Computed values

crystal  space group  case  theory  remark  result  observed
YAg$_2$InH$_8$  No. 82  -  PET-MAD-S 1.6 (machine-learned potential)  -  lowest ω$_{opt}$(Γ) (< 0 if imaginary) 37.53 cm^-1  -
ZnVO$_3$  No. 63  -  MACE-MPA-0 (machine-learned potential)  -  lowest ω$_{opt}$(Γ) (< 0 if imaginary) 76.00 cm^-1  -
In3AlGa2N6  P31m  -  r²SCAN  -  lowest ω$_{opt}$(Γ) (< 0 if imaginary) 117.2 cm^-1  -
hexagonal close-packed Ni  -  -  revPBE  -  lowest ω$_{opt}$(Γ) (< 0 if imaginary) 138.7 cm^-1  -
SrZrCO  No. 156  -  GGA-PBEsol  -  lowest ω$_{opt}$(Γ) (< 0 if imaginary) 115.0 cm^-1  -
KNaZn2F6  Fm-3m  at 6 GPa  GGA-PBE  -  lowest ω$_{opt}$(Γ) (< 0 if imaginary) -121.0 cm^-1  -
NiSnP$_2$O$_8$  No. 12  -  PET-OMat-S (machine-learned potential)  -  lowest ω$_{opt}$(Γ) (< 0 if imaginary) 123.8 cm^-1  -
CuAuTe  No. 63  -  GGA-PBE  -  lowest ω$_{opt}$(Γ) (< 0 if imaginary) 13.08 cm^-1  -
CaCdBr$_4$  No. 12  -  PBEsol+D3  -  lowest ω$_{opt}$(Γ) (< 0 if imaginary) 45.69 cm^-1  -
ScInN$_2$  No. 156  (0001) in-plane biaxial strain of +3.6%, no out-of-plane cell relaxation  GGA-PBE  -  lowest ω$_{opt}$(Γ) (< 0 if imaginary) 126.5 cm^-1  -
CaCl$_2$  No. 225  +3% (001) biaxial strain  AM05  -  lowest ω$_{opt}$(Γ) (< 0 if imaginary) 119.8 cm^-1; ε$_∞$ (isotropic average) 3.083; static refractive index n(0) averaged over directions 1.756; double refraction (n$_e$ − n$_o$) -0.005  unstrained CaCl2 (hydrophilite, Pnnm): refractive index 1.605 (at 589 nm)
Co$_2$Si  No. 225  -  SevenNet-l3i5 (machine-learned potential)  -  lowest ω$_{opt}$(Γ) (< 0 if imaginary) 266.0 cm^-1  -
BiSbSe3  -  sheet, +4% biaxial strain in its plane  MACE-MPA-0 (machine-learned potential)  -  lowest ω$_{opt}$(Γ) (< 0 if imaginary) 42.43 cm^-1  -
Sn2ZrTiO6  Pmm2  -  GGA-PBEsol  -  lowest ω$_{opt}$(Γ) (< 0 if imaginary) -64.26 cm^-1  -
Ti$_2$CSn MAX phase  No. 194  +1.6% (0001) biaxial strain  r²SCAN  -  lowest ω$_{opt}$(Γ) (< 0 if imaginary) 69.73 cm^-1  -
InGa3AlN5  R3m  -  PET-OMat-S (machine-learned potential)  -  lowest ω$_{opt}$(Γ) (< 0 if imaginary) 71.00 cm^-1  -
NbS$_2$  No. 164  +1% (0001) biaxial strain  optB88-vdW  -  lowest ω$_{opt}$(Γ) (< 0 if imaginary) 188.4 cm^-1  -
HgZnSeTe  No. 160  -  MACE-MPA-0 (machine-learned potential)  -  lowest ω$_{opt}$(Γ) (< 0 if imaginary) -43.93 cm^-1  -
Pb$_2$GeSn  No. 156  -  GGA-PBE  -  lowest ω$_{opt}$(Γ) (< 0 if imaginary) 15.17 cm^-1  -
AlB$_3$P$_4$  No. 215  -  GGA-PBEsol  -  lowest ω$_{opt}$(Γ) (< 0 if imaginary) 207.6 cm^-1  -
CdZnSSe  No. 160  (0001) in-plane biaxial strain of +1%, no out-of-plane cell relaxation  Stillinger-Weber (force field)  -  lowest ω$_{opt}$(Γ) (< 0 if imaginary) 93.07 cm^-1  -
InS  No. 12  -  LDA  -  lowest ω$_{opt}$(Γ) (< 0 if imaginary) 53.09 cm^-1  -
In2AlP2As  P3m1  -  GGA-PBEsol  -  lowest ω$_{opt}$(Γ) (< 0 if imaginary) 41.62 cm^-1  -
CoPt2Ni  Cm  -  PET-OMat-S (machine-learned potential)  -  lowest ω$_{opt}$(Γ) (< 0 if imaginary) 90.06 cm^-1  -
SbGaB2N4  Amm2  -  MACE-MPA-0 (machine-learned potential)  doubtful: it relaxed to a cell whose proportions differ from the given one's by over 8%  lowest ω$_{opt}$(Γ) (< 0 if imaginary) 69.41 cm^-1  -
NiCuAl$_2$  No. 65  -  EAM (force field)  -  lowest ω$_{opt}$(Γ) (< 0 if imaginary) -147.4 cm^-1  -
TaNbC2  Pm  -  PET-OMAD-S (machine-learned potential)  -  lowest ω$_{opt}$(Γ) (< 0 if imaginary) 56.09 cm^-1  -
In$_2$AlAs$_3$  No. 156  -  LDA  -  lowest ω$_{opt}$(Γ) (< 0 if imaginary) 40.33 cm^-1  -
Ga3PAs2  Imm2  -  GGA-PBE  -  lowest ω$_{opt}$(Γ) (< 0 if imaginary) 77.01 cm^-1  -
HfZr$_2$TiSe$_8$  No. 115  -  SevenNet-0 (machine-learned potential)  -  lowest ω$_{opt}$(Γ) (< 0 if imaginary) 30.10 cm^-1  -
BaHBr  No. 129  in the unit cell of BaFBr  GGA-PBE  -  lowest ω$_{opt}$(Γ) (< 0 if imaginary) 66.51 cm^-1; ε$_∞$ (isotropic average) 3.869; static refractive index n(0) averaged over directions 1.967; double refraction (n$_e$ − n$_o$) -0.015  -
Ge2SSe  R-3m  -  LDA  -  lowest ω$_{opt}$(Γ) (< 0 if imaginary) -74.55 cm^-1  -